Computed values

gas-phase dissociative electron attachment e⁻ + Ta(NEt)F3 → TaF3 + NEt⁻ by r2SCAN-D4//ωB97X-D3(BJ) (remark: not checked against measurements) => thermochemical threshold energy at 0 K 5.56 eV
gas-phase dissociative electron attachment e⁻ + B(tBu)Cl2 → B(tBu)Cl⁻ + Cl by r2SCAN-D4//ωB97X-D3(BJ) (remark: not checked against measurements) => thermochemical threshold energy at 0 K 4.61 eV
gas-phase dissociative ionization e⁻ + Pt(allyl)2 → Pt(allyl) + allyl⁺ + 2 e⁻ by ωB97M-V//ωB97X-D3(BJ) (remark: not checked against measurements) => thermochemical threshold energy at 0 K 12.08 eV
gas-phase dissociative electron attachment e⁻ + SnCp2 → SnCp + Cp⁻ by r2SCAN-D4//ωB97X-D3(BJ) (remark: not checked against measurements) => thermochemical threshold energy at 0 K 0.93 eV
Cl⁻ + MoO₂(NH₂)⁺ ion-pair channel of gas-phase MoO₂Cl(NH₂) under electron impact by B2GP-PLYP-D3(BJ)//ωB97X-D3(BJ) (remark: not checked against measurements) => thermochemical threshold energy at 0 K 9.17 eV
Cl⁺ fragment ion production via e⁻ + RhCl(PF₃) → Rh(PF₃) + Cl⁺ + 2e⁻ in the gas phase by CCSD(T)//ωB97X-D3(BJ) (remark: not checked against measurements; a ground state's spin is unsure) => thermochemical threshold energy at 0 K 16.03 eV
Cl⁻ + TaO₂⁺ ion-pair channel of gas-phase TaO₂Cl under electron impact by r2SCAN-D4//ωB97X-D3(BJ) (remark: not checked against measurements) => thermochemical threshold energy at 0 K 9.75 eV
Cl⁻ production by DEA to gas-phase CFClBr with CFBr as the neutral fragment by CCSD(T)//ωB97X-D3(BJ) (remark: not checked against measurements) => thermochemical threshold energy at 0 K -1.04 eV
gas-phase ion-pair formation e⁻ + GaMe3 → GaMe2⁺ + CH3⁻ + e⁻ by PBE0-D3(BJ)//ωB97X-D3(BJ) (remark: not checked against measurements) => thermochemical threshold energy at 0 K 9.11 eV
the gas-phase dissociative electron attachment e⁻ + SnI2 → SnI⁻ + I by r2SCAN-D4//ωB97X-D3(BJ) (remark: not checked against measurements) => thermochemical threshold energy at 0 K 1.08 eV
electron-impact ion-pair formation from gas-phase HC₃N producing NCC⁻ and CH⁺, parent molecule: cyanoacetylene by B2GP-PLYP-D3(BJ)//ωB97X-D3(BJ) (remark: not checked against measurements) => thermochemical threshold energy at 0 K 17.37 eV
I⁻ production by DEA to gas-phase YI₃ with YI₂ as the neutral fragment by r2SCAN-D4//ωB97X-D3(BJ) (remark: not checked against measurements) => thermochemical threshold energy at 0 K 0.93 eV
electron-induced heterolytic cleavage of an isolated Si₂Br₆ molecule into SiBr₃⁺ and SiBr₃⁻ ions, parent molecule: hexabromodisilane by r2SCAN-D4//ωB97X-D3(BJ) (remark: not checked against measurements) => thermochemical threshold energy at 0 K 7.64 eV
gas-phase dissociative electron attachment e⁻ + WF5(NEtMe) → WF4(NEtMe) + F⁻ by ωB97M-V//ωB97X-D3(BJ) (remark: not checked against measurements) => thermochemical threshold energy at 0 K 1.02 eV
gas-phase dissociative ionization e⁻ + SiH2(NCMe) → SiH(NCMe) + H⁺ + 2 e⁻, NCMe: acetonitrile by CCSD(T)//ωB97X-D3(BJ) (remark: not checked against measurements) => thermochemical threshold energy at 0 K 16.76 eV
H⁺ fragment ion production via e⁻ + CHF₃ → CF₃ + H⁺ + 2e⁻ in the gas phase by CCSD(T)//ωB97X-D3(BJ) => thermochemical threshold energy at 0 K 18.14 eV
dissociative electron attachment to gas-phase RuCl₂(NH₂) producing RuCl₂⁻ and NH₂ by ωB97M-V//ωB97X-D3(BJ) (remark: not checked against measurements) => thermochemical threshold energy at 0 K -0.56 eV
dissociative electron attachment to gas-phase SiF₃(SH) producing SiF₃⁻ and SH by B2GP-PLYP-D3(BJ)//ωB97X-D3(BJ) (remark: not checked against measurements) => thermochemical threshold energy at 0 K 1.74 eV
gas-phase dissociative ionization e⁻ + SiF3(NEt2) → SiF2(NEt2) + F⁺ + 2 e⁻ by ωB97M-V//ωB97X-D3(BJ) (remark: not checked against measurements) => thermochemical threshold energy at 0 K 24.45 eV
the gas-phase dissociative electron attachment e⁻ + H3PO4 → PO(OH)2 + OH⁻, parent molecule: phosphoric acid by r2SCAN-D4//ωB97X-D3(BJ) (remark: not checked against measurements) => thermochemical threshold energy at 0 K 3.27 eV
O⁻ + Co(OH)₂⁺ ion-pair channel of gas-phase CoO(OH)₂ under electron impact by PBE0-D3(BJ)//ωB97X-D3(BJ) (remark: not checked against measurements) => thermochemical threshold energy at 0 K 10.09 eV
gas-phase dissociative ionization e⁻ + MoO2EtCl → MoO2Et + Cl⁺ + 2 e⁻ by r2SCAN-D4//ωB97X-D3(BJ) (remark: not checked against measurements) => thermochemical threshold energy at 0 K 17.43 eV
gas-phase ion-pair formation e⁻ + SiCl2(NHMe2) → SiCl2⁻ + HNMe2⁺ + e⁻ by CCSD(T)//ωB97X-D3(BJ) (remark: not checked against measurements) => thermochemical threshold energy at 0 K 8.35 eV
gas-phase dissociative electron attachment e⁻ + Sb(vinyl)3 → Sb(vinyl)2⁻ + C2H3 by CCSD(T)//ωB97X-D3(BJ) (remark: not checked against measurements) => thermochemical threshold energy at 0 K 1.38 eV